DFT results

Formula, Symmetry, Theory, a-axis refractive index at 589 nm, Refractive index n along [010] at λ = 589 nm, Refractive index n_c at 589 nm
CaNbO2N, Pmc21, r²SCAN shifted to the HSE06 gap, 2.34, 2.63, 2.78